crystal; space group; system; method; remark; result
N(CH₃)₃ adsorbate on the Al/Ru-terminated RuAl(110) facet; -; -; rev-vdW-DF2; -; "ΔZPE_ads 0.07 eV; adsorbate net charge from Bader charge analysis 0.04 e; ΔΦ upon adsorption (1 adsorbate per 1.01 nm²) -0.97 eV; highest harmonic wavenumber of the adsorbate 3029 cm-1"
theta-Al2O3; C2/m; Ga on Al's site next to a vacancy of O, charge +1, spin 1/2, on the Al site with 4 O at a mean 1.77 Å and the O site with 3 Al at a mean 1.83 Å, about Cs symmetry, nucleus: O with 1 Ga at 1.87 Å and 3 Al at 1.92 to 1.97 Å, 1.87 Å from the atom with the most spin; HSE06; this charge is never the stable one; integrated p spin density inside the atomic PAW sphere 0.028 electrons
GaN (gallium nitride); -; (S(N) + Vac(Ga)) complex, spin state with total moment 3 μB for defect charge +1 and 2 μB for defect charge 0, metastable form of the defect at charge 0; r2SCAN; "the spin is unsure; from an extrapolated curve; such barriers missed their lab check, and real ones can be far lower"; height of the crossing point above the initial-state minimum in the configuration coordinate diagram, hole capture at q = 0 0.02 eV
reaction Ru(chd)(CO)3* → Ru(chd)(CO)2* + CO* on Ru(10-11); -; chd: 1,3-cyclohexadiene; harmonic transition-state theory on rev-vdW-DF2; "this method missed its lab check on barriers; no saddle, as the path falls straight to the products"; "200 °C forward rate constant, log10(k/s⁻¹) 10.9; 300 °C forward rate constant, log10(k/s⁻¹) 11.3; 400 °C forward rate constant, log10(k/s⁻¹) 11.5; log10 kb (s⁻¹ per site, unit coverages) at 300 °C 6.5; log10 of the reactive sticking probability at 300 °C 0.0"
Ti_Ir substitutional defect in amorphous Ir₄₅Ta₅₅; -; averaged over sites; PBEsol on r2SCAN geometries; "not checked against measurements; a learned potential made the glass; only 1 site gave a value; sites were chosen for an easy hop of the host's atom"; binding energy with an adjacent iridium vacancy, positive when binding is favorable -0.25 eV
heterostructure of Al₂O₃ on 4H-SiC with (0001) substrate orientation; -; "Al atom (bonded to 4 O at 1.80 to 1.98 Å and 1 Al at 2.71 Å; 1.5 Å from the defect's centre; 1.5 Å into the amorphous Al2O3 from the interface at the C face (000-1) of 4H-SiC) at an O vacancy (charge 0; 2.1 Å into the amorphous Al2O3 from the interface at the C face (000-1) of 4H-SiC) in a stack"; r2SCAN ΔSCF on HSE06 geometries; "atoms' shifts narrowly missed their lab check; one small model of the interface; the frozen core made Al's shifts 12% off in test molecules"; XPS binding-energy shift of Al 2p from the same atom's defect-free value -0.97 eV
hydroxyl-covered m-HfO₂(1̄11) with terminal OH at 2.3/nm², bridging OH at 2.3/nm² and H₂O at 2.3/nm²; -; O atom (bonded to Mo) of intact adsorbed MoO2Cl2, surface coverage 0.76 nm⁻²; PBEsol ΔSCF on r2SCAN+rVV10 geometries; "its lab check passed, but had no case like this; a bond of the surface opens"; "O 1s BE (vs. E_vac of the adsorbate-free surface, one-point calibration to experiment) 535.97 eV; binding energy offset of the oxygen 1s photoemission peak from the substrate's own peak 1.09 eV"
(101) surface of α-cristobalite SiO₂ with a single-silanol density of 4.9 per nm²; -; one impact of a neutral 25 eV Ar atom, incident along the normal, aimed at a point 0.1 Å from the highest Si atom, on a line that passes 0.87 Å from O at the top and 1.68 Å from H 0.1 Å above the top, slab at 0 K; r2SCAN molecular dynamics; "not checked against measurements; the total energy wasn't well conserved; one trajectory, not a mean"; "Ar kinetic energy after reflection 2.25 eV; scattered Ar energy normalized to its incident energy 9.0 %"
P42/nmc tetragonal HfO₂ containing 3.12% strontium and 3.12% tungsten on the metal sites; -; zero pressure, one Hf₃₀SrWO₆₄ SQS; HSE06 on r2SCAN+rVV10 geometries; "not checked against measurements; the tetragonal cell is distorted, and is tetragonal only on average"; "top of the occupied states relative to that of the polar Pca2_1 phase, anion-aligned -0.15 eV; conduction-band offset relative to the polar Pca21 phase (anion-aligned) 0.45 eV"
amorphous InZnO_x (In/Zn = 1/2); -; "O atom (bonded to 4 Zn; to 5 Zn without the defect; 3.43 Å from the defect) at interstitial H (charge -1; as a hydroxyl; nearest metals Zn at 2.2 Å, Zn at 2.4 Å, Zn at 2.5 Å, Zn at 2.5 Å and Zn at 2.6 Å)"; r2SCAN; "such values missed their lab check; a learned potential made the glass; it may ionize in a larger cell; metals trap two of the electrons, and in HSE06 such forms are almost never as stable as charge +1; includes a lasting rearrangement of the glass"; "electric quadrupole coupling constant C_Q of the O-17 nucleus -2.53 MHz; asymmetry parameter η of the electric field gradient tensor 0.43"
4H-silicon carbide; -; (Mg(Si) + Si(C)) complex, 4H polytype, charge +3, Cs symmetry, local vibrational mode: the 3rd highest of 4, mostly of atoms other than the defect's Si, in a phonon gap; r2SCAN; -; "mode KE fraction on one C (1.97 Å from defect Si) 0.50; mode KE fraction on one C (1.83 Å from defect Si) 0.09; kinetic-energy fraction of the mode carried by the higher-contributing of 2 Si atoms 2.44 Å from the defect's Si 0.09; kinetic energy distribution (KED) fraction of the mode for Si at 2.44 Å from the defect Si (lower-share atom of 2) 0.07; mode KE fraction on one C (1.82 Å from defect Si) 0.06"
ZnSe (zinc selenide); -; (Hᵢ + Hᵢ) complex, q = 0; r2SCAN; such values missed their lab check, which had only other elements; "mean initial-state Zn 2p binding energy shift of 4 atoms at 2.5 Å from the defect centre, relative to the pristine crystal -0.01 eV; mean initial-state Se 3d binding energy shift of 6 atoms at 2.9 Å from the defect centre, relative to the pristine crystal -0.04 eV; mean initial-state Zn 2p binding energy shift of 6 atoms at 4.7 Å from the defect centre, relative to the pristine crystal -0.01 eV; mean initial-state Se 3d binding energy shift of 2 atoms at 4.9 Å from the defect centre, relative to the pristine crystal 0.02 eV"
a bilayer of GaSe-type Ga2SSe (S-Ga-Ga-Se from the bottom) on GaS in AbbA CbbC stacking; -; sites lettered from the bottom, anions in capitals, strained to a common lattice; HSE06-D3(BJ) on r2SCAN+rVV10 geometries; not checked against measurements; electrostatic potential step Δφ across the slab (vacuum above minus below) 212.3 mV
one H atom on a free-standing trigonal-prismatic (1H) WS₂ monolayer with one missing S in each face at the closest possible spacing; -; saddle-point configuration for penetration; r2SCAN+rVV10; -; "distance d from the membrane midplane 0.00 Å; Bader charge on H -0.69 e; m_H within the PAW augmentation sphere 0.00 Bohr magnetons; distance from the guest H to the nearest W atom in the sheet 1.78 Å; largest atomic shift in the 2D host lattice 0.22 Å; strain energy of the sheet 0.60 eV"
m-HfO₂(010) between two Mo(110) contacts (5.6 extra O/nm²); -; "added O atom (bonded to 3 Hf at 2.07 to 2.11 Å; 3.8 Å into the monoclinic HfO2(010) from the electrode's outer plane) at interstitial O (3.8 Å into the monoclinic HfO2(010) from the electrode's outer plane) in a stack"; PBEsol ΔSCF on r2SCAN geometries; "atoms' shifts narrowly missed their lab check; one small model of the interface; includes a wider rearrangement of the stack; atoms move off their sites; the oxide's binding energies are probably too high"; O 1s core-electron binding energy (CEBE) from the Fermi level, with one-line calibration to experiment 530.91 eV
TiAl₃ (titanium trialuminide); I4/mmm; Sc(Al) center, most stable of the symmetry-inequivalent sites, chemical-potential limits from the pure elements or the onset of spontaneous vacancies, other compounds neglected; RPBE on r2SCAN geometries; not checked against measurements; "Sc impurity formation energy in the Ti-rich limit, referenced to bulk Sc 0.00 eV; Sc impurity formation energy in the Al-rich limit, referenced to bulk Sc 0.52 eV"